DFT results

| crystal | symmetry | method | remark | enthalpy of formation [eV per atom] |
|---|---|---|---|---|
| Ir3In2Al | P4/mmm | PET-OMAD-S (machine-learned potential) | - | -0.33 |
| CuAlTe2 | R-3m | LDA | - | -0.16 |
| Zn3InAlSe6 | R3 | PET-OMat-S (machine-learned potential) | - | -0.70 |
| PbZn2CdSe2Te2 | Cm | LDA | - | -0.38 |
| LaNiBi | F-43m | PBEsol | - | -0.70 |
| ordered Sr1.5Ca0.5HgGe | P-4m2 | MACE-MPA-0 (machine-learned potential) | - | -0.56 |
| MgLaAg2Ga2 | P-3m1 | PBEsol | - | -0.40 |
| BAl3SbAs3 | P3m1 | HSE06 | - | -0.16 |
| Pd7PtIn4 | P-1 | PBEsol | - | -0.51 |
| V3Ta2MoC6 | P4mm | r2SCAN | - | -0.50 |
| Si5GeP6 | Cm | HSE06+D3(BJ) | - | -0.13 |
| BaPdInAl2 | I4mm | PBEsol | - | -0.51 |
| NiAu3Al8 | Pm-3m | LDA | - | -0.51 |
| CaAg2TiS4 | I-4 | r2SCAN | - | -1.16 |
| BaMgPF | P4/nmm | r2SCAN | - | -2.31 |
| W2TaAl3 | Cmmm | WC | doubtful: it includes the strain energy of another functional's geometry | -0.06 |